Compound; Space group; Theory; Result
Li3FeVP2O10H2; P1, triclinic; r²SCAN+U; electron effective mass along c 11 mₑ
C11H7ClFN3O; Cc; r²SCAN+rVV10; "electron effective mass me* along the b direction 3.9 mₑ; electron effective mass at 8° from [10−1] 17 mₑ; electron effective mass at 5° from [101] 29 mₑ"
Lu2KF7; Cmmm, orthorhombic; DFT (r2SCAN); "electron effective mass along c 0.53 mₑ; electron effective mass me* along the a direction 0.61 mₑ; electron effective mass me* along the b direction 0.62 mₑ"
C12H8Cu2N4S3; P2/c, monoclinic; r²SCAN+rVV10; "me* at 2° from a 2.8 mₑ; effective electron mass at 2° to the ab-plane normal 11 mₑ; electron effective mass me* along the b direction 20 mₑ"